When a Cl atom (no bond to the surface; accepting an H bond from N, accepting 2 H bonds from O) of reacted HCl (split into Cl (with no bond to the surface) and H (on O)) on AlN(10-10), with one OH on each top Al and one H on each top N (coverage 1.08 per nm²) is calculated with HSE06 ΔSCF on r2SCAN+rVV10 geometries (remark: its lab check passed, but had no case like this; the surface is metastable, as it has a lower form; other products may be lower), the E$_{B}$(Cl 2p3/2) (adsorbate-free surface E$_{vac}$ = 0, calibrated to one experimental line) is 202.57 eV.
We ran ωB97M-V/C-PCM//B3LYP-D4 on the reaction of the F⁻ anion with the silicon nitride model compound Si(OH)$_{3}$-NHSiH$_{3}$ to break the Si–N bond under aqueous conditions (no further explicit waters, etchant at 1 mol/L, associative path) (remark: this method missed its lab check; with so few waters the separated reactants lie too high, so the etchant seems too reactive) and found that its G$_{rel}$ of the reactant complex (RC) at 25 °C, with the infinitely separated reactants set to zero is -35.6 kJ mol⁻¹, its ΔG‡(TS1) vs. separated reactants (Si–F formation, 25 °C) is -16.5 kJ mol⁻¹, its free energy of the adduct intermediate relative to the isolated reactants at 25 °C is -42.7 kJ mol⁻¹, its ΔG(separated reactants → TS2) for Si–N bond cleavage with transfer of hydrogen at 25 °C is 29.8 kJ mol⁻¹ and its Gibbs energy ΔG of the post-reactive complex relative to the reactants at infinite separation (25 °C) is -35.5 kJ mol⁻¹.
When an interstitial H2 molecule in amorphous In-Ga-Zn oxide (In:Ga:Zn = 1:3:6) (mean over sites beside voids) is calculated with DD-PBE0 (remark: a learned potential made the glass; not checked against measurements), the lowest single-hop barrier for H$_{2}$ dissociation into a metal-bound H and a hydroxyl in charge state 0 is 0.52 eV and the barrier height of the easiest single hop of H$_{2}$ to a new site, charge state 0 is 0.96 eV.
When the aqueous cleavage of the Si-Si bond of Si(OH)-Si at a corner of a ten-atom cage cut from silicon and capped with H, as on a (111) face (a cluster model of silicon) by HF (3 additional explicit H₂O, etchant at 1 mol L⁻¹, associative reaction path) is calculated with PBE0-D3(BJ)/SMD//B3LYP-D4 (remark: this method missed its lab check; the change with temperature is unreliable; rough, as its top isn't a saddle), the log10 k (Eyring, per bond, k in s⁻¹, 80 °C, 1 M etchant) is -2.3.
We ran r²SCAN on a free-standing 0.55 nm diameter [10-10] nanowire of Os [P63/mmc] (8 atoms per repeat) (remark: this method missed its lab check on elements' work functions; magnetic here, unlike the bulk, perhaps spuriously) and found that its Φ is 4.70 eV.
We ran HSE06 on tetragonal (P42/nmc) HfO2 with Al on 6.25% of the cation sites, Ce on 3.12% of the cation sites and compensating vacancies on 1.56% of the O sites (stress-free, one quasi-random Hf29Al2CeO63 cell) (remark: the same calculation in r2SCAN+rVV10 missed its lab check; the tetragonal cell is distorted, and is tetragonal only on average) and found that its ε$_{r}$^S (static, mean) is 30.1, its lowest principal clamped static permittivity ε^S is 19.9, its middle principal static relative permittivity at fixed strain is 32.6 and its ε$_{max}$^S (static, largest principal value) is 37.8.
We ran rev-vdW-DF2 on the reaction RuOF$_{4}$* + B* → RuOF$_{3}$* + BF* on the Ru(0001) surface (remark: this method missed its lab check; a lower path, on which other bonds change too, may exist) and found that its reaction barrier referenced to the separately adsorbed reactants is 1.01 eV.
When an O atom (bonded to 3 In at 2.02 to 2.12 Å) in low-density amorphous InGaZnO$_{4}$ (4.75 g/cm³) (undefected host, quenched structure no. 4) is calculated with HSE06 on r2SCAN geometries (remark: such values missed their lab check; a learned potential made the glass), the ¹⁷O quadrupole coupling constant (C_Q) is 6.30 MHz.
We ran HSE06 on a vacancy of Hf in HfSiO4 [I41/amd] (charge +2, spin 1, about C2 symmetry, nucleus: Si with 4 O at 1.62 to 1.63 Å, 3.38 Å from the atom with the most spin) (remark: the state is in doubt; the isotropic part lacks core polarization) and found that its A$_{iso}$(²⁹Si) is 1.66 MHz and its A$_{dip}$(²⁹Si) (A∥ = A$_{iso}$ + 2A_dip) is -0.29 MHz.
When gaseous Ir(C2H4)⁻ (singlet, anion of: (ethylene)iridium) is calculated with ωB97X-D3(BJ) (remark: a ground state's spin is unsure), the zero point energy (ZPE) is 1.417 eV, the lowest harmonic vibrational wavenumber is 510 cm⁻¹ and the highest ν$_{harm}$ is 3093 cm⁻¹.
We ran r²SCAN on o-HfO$_{2}$ (Pca2₁, polar) ((001)-oriented layer strained biaxially by +3%, whole-crystal polarization flip in which oxygen goes through the planes of metal atoms, by way of Pbcm) (remark: not checked against measurements) and found that its energy barrier for polarization reversal is 198.8 meV per formula unit and its ferroelectric polarization P$_{s}$ along c, half of the total reversal 2P_s is 76.4 μC cm⁻².
When the gas-phase reaction Pd(dmap)2 + H2O → Pd(OH)(dmap) + Hdmap (dmap: 1-dimethylamino-2-propoxo) is calculated with r2SCAN-D4//PBE0-D3(BJ) (remark: not checked against measurements), the ΔH(298 K) of reaction is 174.4 kJ mol⁻¹.